First-principles data

compound & system & theory & remark & thermodynamic charge-state transition energy (+5/+4) measured from the valence band top of amorphous InGaZnO$_{4}$ [eV] \\
\hline
vacant O site with NH introduced, near the interface of amorphous Al$_{2}$O$_{3}$ on amorphous InGaZnO$_{4}$ & at a depth of 1.5 Å in amorphous InGaZnO$_{4}$ from interface 1 & HISS & one site in one model; a metastable level in HSE06; the glass itself may hold the carrier; the passivant doesn't stay bonded at the defect; includes a wider rearrangement of the stack; an unsure charge correction; the same calculation in HSE06 missed its lab check & 3.06 \\